DFT results

Crystal & Symmetry & System & Method & Surface energy [J/m²] \\
\hline
tetragonal PdAgAu2(111) & #123 & PdAgAu2-terminated, with PdAgAu2 beneath & r2SCAN meta-GGA & 1.1 \\
orthorhombic Sr3Ni4Ge4(010) & #71 & Sr3Ni4Ge4-terminated, with Sr3Ni4Ge4 beneath & r2SCAN meta-GGA & 1.0 \\
triclinic Rb4Fe2S5(01-1) & #2 & Rb-terminated, with 2 Rb beneath & r²SCAN+rVV10 & 0.3 \\
ZrAuIn & F-43m & (110) surface, ending in ZrAuIn over ZrAuIn & r2SCAN meta-GGA & 1.8 \\
orthorhombic TiFeSi(011) & #38 & Ti-terminated, with Si beneath & r2SCAN meta-GGA & 2.8 \\
Sr2LaPt & P4/nmm & (100) surface, ending in Sr2LaPt over Sr2LaPt & r2SCAN meta-GGA & 0.7 \\
β′-AuZn(100) & - & terminated by half a layer of Zn, with Au beneath & r2SCAN meta-GGA & 1.1 \\
LaPdAuGe2 & P4/nmm & (112) surface, ending in Pd over Ge & r2SCAN meta-GGA & 1.0 \\
orthorhombic KGeON(010) & #29 & K-terminated, with O beneath & r2SCAN meta-GGA & 0.3 \\
orthorhombic Y2CoC(001) & #71 & Y-terminated, with CoC beneath & r²SCAN+rVV10 & 1.0 \\
tetragonal AlPSe4(001) & #112 & terminated by 2 Se, with AlP beneath & r²SCAN+rVV10 & 0.2 \\
monoclinic La5Ir2O12(100) & #12 & terminated by 2 La, with 4 O beneath & r2SCAN meta-GGA & 1.2 \\
pyrite-type zinc diselenide(210) & #205 & terminated by half a layer of Zn, with Se beneath & r2SCAN meta-GGA & 0.3 \\
cubic Cr3RhN(110) & #221 & terminated by half a layer of Cr, with CrRhN beneath & r2SCAN meta-GGA & 2.3 \\
AuCu3-type YbSn3(110) & - & terminated by half a layer of Sn, with YbSn beneath & r2SCAN meta-GGA & 0.6 \\
ZrPt & Pm-3m & (110) surface, ending in ZrPt over ZrPt & r2SCAN meta-GGA & 1.3 \\